DFT results

[HSE06-D3(BJ)] α-cristobalite SiO2(101) with 4.9 single silanols per nm², band of the rock of CH3 bonded to Si (mixed with the bend of OH bonded to Si; the highest in wavenumber of 3 such; 4 modes per cell) at the reacting site after the step O-H* + SiMe3(NMe2) → O-SiMe3* + HNMe2, 1.6 nm² cell (remark: such values missed their lab check in r2SCAN+rVV10; the product may have lower forms): harmonic band position averaged over modes with intensities as weights = 880 cm-1